According to LDA, CaSn2Cd3O6 in P4mm, tetragonal has a D(E) averaged from about 0.4 eV below to about 0.4 eV above E_F of 0.128 states/eV per atom.